Calculated properties

formula & case & functional & remark & result \\
\hline
protonolysis reaction Al(C2H5)F2(g) + HF(g) → AlF3(g) + C2H6(g) & - & transition-state theory with Eckart tunneling on r2SCAN-D4//ωB97X-D3(BJ) & the same calculation in ωB97M-V missed its lab check on rates; overstated, as the saddle lies below the reactants & log10 of the high-pressure-limit rate constant (cm³ molecule⁻¹ s⁻¹) at 100 °C -9.3; log10 of the high-pressure-limit rate constant (cm³ molecule⁻¹ s⁻¹) at 200 °C -9.5; log10 of the high-pressure-limit rate constant (cm³ molecule⁻¹ s⁻¹) at 300 °C -10.0; log10 of the high-pressure-limit rate constant (cm³ molecule⁻¹ s⁻¹) at 400 °C -10.3 \\
metathesis reaction NbF5 + SiCl(CH3)3 → NbClF4 + SiF(CH3)3 in the gas phase & - & transition-state theory with Eckart tunneling on PBE0-D3(BJ)//ωB97X-D3(BJ) & not checked against measurements & log10 of the high-pressure-limit rate constant (cm³ molecule⁻¹ s⁻¹) at 100 °C -21.7; log10 of the high-pressure-limit rate constant (cm³ molecule⁻¹ s⁻¹) at 200 °C -20.2; log10 of the high-pressure-limit rate constant (cm³ molecule⁻¹ s⁻¹) at 300 °C -19.2; log10 of the high-pressure-limit rate constant (cm³ molecule⁻¹ s⁻¹) at 400 °C -18.5 \\
protonolysis reaction PtF6(g) + CH3OH(g) → Pt(CH3O)F5(g) + HF(g) & - & transition-state theory with Eckart tunneling on r2SCAN-D4//ωB97X-D3(BJ) & the same calculation in ωB97M-V missed its lab check on rates; in ωB97M-V at 300 °C it's limited by collisions, so only an upper bound; overstated, as the saddle lies below the reactants; strong spin-orbit coupling is left out & log10 of the high-pressure-limit rate constant (cm³ molecule⁻¹ s⁻¹) at 100 °C -12.4; log10 of the high-pressure-limit rate constant (cm³ molecule⁻¹ s⁻¹) at 200 °C -12.3; log10 of the high-pressure-limit rate constant (cm³ molecule⁻¹ s⁻¹) at 300 °C -12.2; log10 of the high-pressure-limit rate constant (cm³ molecule⁻¹ s⁻¹) at 400 °C -12.1 \\
the gas-phase protolysis Al(CH3)2(NH2) + NH3 → Al(CH3)(NH2)2 + CH4 & - & transition-state theory with Eckart tunneling on PW6B95-D3(BJ)//ωB97X-D3(BJ) & the same calculation in ωB97M-V missed its lab check on rates & log10 of the high-pressure-limit rate constant (cm³ molecule⁻¹ s⁻¹) at 100 °C -18.1; log10 of the high-pressure-limit rate constant (cm³ molecule⁻¹ s⁻¹) at 200 °C -17.1; log10 of the high-pressure-limit rate constant (cm³ molecule⁻¹ s⁻¹) at 300 °C -16.3; log10 of the high-pressure-limit rate constant (cm³ molecule⁻¹ s⁻¹) at 400 °C -15.7 \\
the gas-phase oxidative addition RhCl(PF3) + HF → RhHClF(PF3) & - & transition-state theory with Eckart tunneling on PBE0-D3(BJ)//ωB97X-D3(BJ) & the same calculation in ωB97M-V missed its lab check on rates; needs a change of spin, so may be far slower; another path, which needs no crossing of spins, may set the rate; may be far slower at low pressure & log10 k_HPL (singlet pathway, T = 100 °C, k in cm³/molecule/s) -17.3; log10 k_HPL (singlet pathway, T = 200 °C, k in cm³/molecule/s) -16.5; log10 k_HPL (singlet pathway, T = 300 °C, k in cm³/molecule/s) -15.9; log10 k_HPL (singlet pathway, T = 400 °C, k in cm³/molecule/s) -15.4 \\
protonolysis channel of the gas-phase SnCl4 + CH3CH(CH3)OH reaction leading to Sn(CH3CH(CH3)O)Cl3 + HCl & - & transition-state theory with Eckart tunneling on r2SCAN-D4//ωB97X-D3(BJ) & the same calculation in ωB97M-V missed its lab check on rates & log10 of the high-pressure-limit rate constant (cm³ molecule⁻¹ s⁻¹) at 100 °C -18.8; log10 of the high-pressure-limit rate constant (cm³ molecule⁻¹ s⁻¹) at 200 °C -18.0; log10 of the high-pressure-limit rate constant (cm³ molecule⁻¹ s⁻¹) at 300 °C -17.5; log10 of the high-pressure-limit rate constant (cm³ molecule⁻¹ s⁻¹) at 400 °C -17.1 \\
gas-phase reaction Hf(CH3)2Cp2 + SiCl(OSiH3)3 → Hf(CH3)Cp2Cl + Si(CH3)(OSiH3)3 & second reactant: a molecular model of a chloride; surface modeled: silica & transition-state theory with Eckart tunneling on PW6B95-D3(BJ)//ωB97X-D3(BJ) & not checked against measurements; part of the path wasn't followed, so the barrier may be higher & log10 of the high-pressure-limit rate constant (cm³ molecule⁻¹ s⁻¹) at 100 °C -32.5; log10 of the high-pressure-limit rate constant (cm³ molecule⁻¹ s⁻¹) at 200 °C -29.4; log10 of the high-pressure-limit rate constant (cm³ molecule⁻¹ s⁻¹) at 300 °C -27.4; log10 of the high-pressure-limit rate constant (cm³ molecule⁻¹ s⁻¹) at 400 °C -25.9 \\
metathesis reaction RuH(O)F3 + SiH4 → RuH2(O)F2 + SiH3F in the gas phase & - & transition-state theory with Eckart tunneling on CCSD(T)//ωB97X-D3(BJ) & not checked against measurements; a species has a lower, rearranged form; its basis overbinds saddles with such heavy atoms, so the barrier is probably too low & log10 of the high-pressure-limit rate constant (cm³ molecule⁻¹ s⁻¹) at 100 °C -19.7; log10 of the high-pressure-limit rate constant (cm³ molecule⁻¹ s⁻¹) at 200 °C -18.4; log10 of the high-pressure-limit rate constant (cm³ molecule⁻¹ s⁻¹) at 300 °C -17.5; log10 of the high-pressure-limit rate constant (cm³ molecule⁻¹ s⁻¹) at 400 °C -16.8 \\